Calculated properties

With PBE, we obtain for the (11-20) surface of CaCuP (P63/mmc) (4.0 Å film) a theoretical smallest direct gap of 1.043 eV. With PBE, we obtain for a Pb dopant on a Ga site (Pb_Ga) in GaAlNAs (#160) (sublattice concentration 1/7) (remark: doubtful) a substitutional energy of 2.68 eV.